Computed values

LaAgMgCd4 [P4/mmm] / r2SCAN / density of electronic states g(E) within roughly 0.2 eV on either side of the Fermi level 0.666 states/eV per atom
Hg$_4$S$_3$Te [P$\bar{4}$m2] / PBEsol (remark: doubtful) / c-axis κ$_{lat}$ at 300 K 0.480 W/(m·K)
Ti$_4$SiN$_3$ [R$\bar{3}$m] / r2SCAN / density of electronic states g(E) within roughly 0.2 eV on either side of the Fermi level 0.558 states/eV per atom
TiCo$_2$Al$_3$ [P4/mmm] / LDA / density of electronic states g(E) within roughly 0.4 eV on either side of the Fermi level 0.625 states/eV per atom